Computed values

| formula | theory | remark | result |
|---|---|---|---|
| Ag (111)/YTaO4 (010) stack | r2SCAN+rVV10 with HSE06 band edges | this method failed a lab check: a barrier's change between two metals on one substrate | electron barrier 0.981 eV; hole barrier 4.65 eV |
| BaZnOS (010) with a cubic CuI (100) overlayer | r2SCAN+rVV10 | - | work of separation 0.379 J/m²; shortest distance across 2.22 Å; interface dipole 1.27 eV |